unsupported 6-cation-layer (100) slab cleaved from ferroelectric o-ZrO2 (Pca21), polar axis c, 1×2 cell, bare, doped with 2 N for O and 1 O vacancy per 51 Å² cell, dopants in the outermost cation layer
functional: LDA on r2SCAN+rVV10 geometries
remark: not checked against measurements; the doped film is only metastable
dissolution energy of N from NH3 with formation of H2O: 2.755 eV per N
doping-induced change in the vacuum level difference (dopant-side surface minus opposite surface): -0.54 eV